Computed values

Calculations on TaNbCu3Al3 [P4mm] (-3% biaxial strain in the (001) plane) with rev-vdW-DF2 yield a density of states within about 0.2 eV of the Fermi level of 0.509 states/eV per atom.
With DFT (PBEsol), we obtain for CsNa2YCl6 [R3, No. 146] a density of 2.738 g/cm³, a mean distance to the nearest neighbour of 2.731 Å, a lattice constant a of 7.161 Å, a lattice constant c of 19.69 Å and a mean distance from the Cs site to its 6 nearest neighbours of 3.462 Å.
Calculations on MgPbPAs [I212121, No. 24] with PET-MAD-S 1.6 (machine-learned potential) yield a shear modulus (Hill average) of 21.11 GPa, a Young's modulus (Hill average) of 55.62 GPa, a Poisson's ratio (Hill average) of 0.317, a longitudinal speed of sound in a polycrystal of 3.962 km/s, a transverse speed of sound in a polycrystal of 2.050 km/s and an elastic Debye temperature of 225.3 K.
With DFT (PBEsol), we obtain for ScSbO4 [P21/c, No. 14] a hole mass (harmonic mean over directions) of 1.839 m_e, a shear modulus (Hill average) of 95.32 GPa, a Young's modulus (Hill average) of 244.6 GPa, a Poisson's ratio (Hill average) of 0.283 and a longitudinal speed of sound in a polycrystal of 7.652 km/s.
Calculations on CuNbF6 [Fm-3m, No. 225] with LAK yield a calculated band gap of 0.65 eV.
With HSE06 hybrid DFT, we obtain for Ag2InGaTeSe3 [P1, No. 1] a mean distance from Ga to its 4 nearest neighbours of 2.481 Å.
Calculations on wakefieldite (YVO4) (uniaxial strain ∥ [001]: +0.5%) with HSE06 hybrid DFT yield a calculated smallest direct gap of 4.423 eV. In experiments on unstrained YVO4 (I41/amd), the band gap is 3.5 eV.
Calculations on CrFeB8 [P2/m] with PET-OMAD-S (machine-learned potential) yield a bulk modulus of 267 GPa.
With HISS, we obtain for Zr3N2 [R-3m, No. 166] (at a pressure of 4.5 GPa) a lowest optical phonon at the zone centre (negative if imaginary) of 120.3 cm⁻¹.
Calculations on Hg4Se2STe [Pm, No. 6] with PET-OMat-S (machine-learned potential) yield a volume of 31.3 Å³/atom.
Calculations on CuAl3As2S2 [P-4m2, No. 115] with MACE-MPA-0 (machine-learned potential) yield a volume of 21.1 Å³/atom.
Calculations on GaAlPSb [R3m, No. 160] with DFT-LDA yield a hole mass (harmonic mean over directions) of 0.150 m_e, a shear modulus (Hill average) of 40.51 GPa, a Young's modulus (Hill average) of 101.8 GPa, an elastic constant C11 of 130.7 GPa and an elastic constant C12 of 42.39 GPa.
With HSE06 hybrid DFT, we obtain for B3AlP2Sb2 [P3m1, No. 156] (remark: without LO-TO splitting) a top optical phonon of 717 cm-1.
With r2SCAN meta-GGA, we obtain for Au3AgCu2 [P4/mmm] (on the lattice of Pd3AgCu2) a mean distance to the nearest neighbour of 2.614 Å and a mean distance from the Au site to its first shell of neighbours of 2.745 Å.
With SCAN+rVV10, we obtain for Ca3Sb2S4Te2 [R-3m, No. 166] (remark: doubtful: it includes the strain energy of another functional's geometry) an energy of formation of -1.42 eV/atom.
Calculations on 3R-LaCuO2 (+2.4% biaxial strain parallel to (0001)) with r²SCAN+D3(BJ)-ATM+SOC yield a calculated smallest direct gap of 2.540 eV.
With DFT (PBEsol), we obtain for Hf4SeS [P-6m2, No. 187] a volume of 19.6 Å³/atom.
With r2SCAN meta-GGA, we obtain for HfPtGe2 [P4/nmm, No. 129] a volume of 17.0 Å³/atom.
With r2SCAN meta-GGA, we obtain for BiSbV2O8 [P2, No. 3] a mean distance from Bi to its 4 nearest neighbours of 2.206 Å and a mean distance from Sb to its 4 nearest neighbours of 2.108 Å.
Calculations on NaAgS [Cmme, No. 67] with DFT (PBEsol) yield a calculated smallest direct gap of 2.401 eV.
With MACE-MPA-0 (machine-learned potential), we obtain for Mg2IrCuN2 [Pmmm, No. 47] a shear modulus (Hill average) of 43.25 GPa, a Young's modulus (Hill average) of 116.7 GPa, a Poisson's ratio (Hill average) of 0.349, a longitudinal speed of sound in a polycrystal of 5.149 km/s, a transverse speed of sound in a polycrystal of 2.481 km/s and an elastic Debye temperature of 352.3 K.
Calculations on HgMg3TeSe3 [Amm2, No. 38] with r2SCAN meta-GGA yield an energy of formation of -1.08 eV/atom.
With AM05, we obtain for Nb2WB6 [R-3m, No. 166] (keeping the Mo2WB6 lattice) a calculated band gap of 0.00 eV.
With r2SCAN meta-GGA, we obtain for Ra3SrS4 [Cmmm, No. 65] (remark: without LO-TO splitting) a top optical phonon of 239 cm-1.
Calculations on RbScGeCl6 [P312, No. 149] (-2.25% (10-10) biaxial strain, out-of-plane dimension fixed) with DFT (PBEsol) (remark: without LO-TO splitting) yield a top optical phonon of 314 cm-1.
Calculations on ScNbMn2 [P4/mmm] with DFT (PBEsol) yield a net moment of 0.34 μB/atom.
With r2SCAN meta-GGA, we obtain for Pt7Ni [Fm-3m, No. 225] (+1% biaxial strain parallel to (001)) a lowest optical phonon at the zone centre (negative if imaginary) of 74.02 cm⁻¹.
With DFT (PBEsol), we obtain for rock salt GaTe (+4.5% shear, axes [001] and [110]) a density of states within about 0.2 eV of the Fermi level of 0.400 states/eV per atom, a mean Fermi velocity of 11.31 10⁵ m/s, an energy relative to the unstrained cell of 2.711 meV/atom and a shear stress of 0.939 GPa.
Calculations on Ba2ScLiO4 [P4/mmm, No. 123] with DFT (PBEsol) yield a bulk modulus of 80 GPa.
With r2SCAN meta-GGA, we obtain for Mo2Si3C5 [R3m, No. 160] a volume of 11.3 Å³/atom.
With MACE-MPA-0 (machine-learned potential), we obtain for NiIr3 [Pm-3m, No. 221] a shear modulus (Hill average) of 165.2 GPa, a Young's modulus (Hill average) of 426.7 GPa, an elastic constant C11 of 516.1 GPa, an elastic constant C12 of 254.1 GPa, an elastic constant C44 of 192.8 GPa and a Poisson's ratio (Hill average) of 0.292.
Calculations on Sm2ZnGa [P4/mmm, No. 123] with DFT (PBEsol) yield a lowest optical phonon at the zone centre (negative if imaginary) of 79.48 cm⁻¹.